Computed values

tetragonal Si3 Zr5 [I4/mcm] by DFT (r2SCAN) → colour parameter L* 72, CIE 1976 a* coordinate 2, color parameter b* -3, CIELAB chroma C* 3
In2Ta2NbS6 [R32] by DFT (r2SCAN) → colour parameter L* 64, CIE 1976 a* coordinate 7, color parameter b* -10, CIELAB chroma C* 12
orthorhombic Al4 Co1 Nd1 [Pmma] by DFT (r2SCAN) → colour parameter L* 78, CIE 1976 a* coordinate 2, color parameter b* 1, CIELAB chroma C* 2
tetragonal Ge1 Rh4 Sc3 [P4/mmm] by DFT (r2SCAN) → colour parameter L* 70, CIE 1976 a* coordinate 5, color parameter b* 3, CIELAB chroma C* 6
Ba3Rh3In [Cmcm] by DFT (r2SCAN) → colour parameter L* 76, CIE 1976 a* coordinate 1, color parameter b* -1, CIELAB chroma C* 2
Ni3Al2 [P4/mmm] by DFT (r2SCAN) → colour parameter L* 75, CIE 1976 a* coordinate 3, color parameter b* 5, CIELAB chroma C* 6
orthorhombic Ir2 Sb1 Sn1 [Pmc21] by DFT (r2SCAN) → colour parameter L* 76, CIE 1976 a* coordinate 0.00, color parameter b* 5, CIELAB chroma C* 5
tetragonal Bi2 Cd1 U1 [P4/mmm] by r2SCAN+rVV10 → colour parameter L* 78, CIE 1976 a* coordinate 3, color parameter b* 3, CIELAB chroma C* 4